First-principles data

ScGa$_2$Al$_2$N$_5$ (scandium gallium aluminum nitride) (space group R3m), -1% biaxial strain in the (0001) plane by evGW0@r²SCAN → calculated band gap 4.01 eV
AlAsGaSb (space group R3m) by vdW-DF-cx → calculated band gap 0.00 eV
BeHgS2 (space group R3m) by PBE0 → calculated band gap 2.55 eV
PbSi4C (space group Imm2), -2.4% uniaxial strain along [010] by DFT-HSE06 → calculated band gap 0.00 eV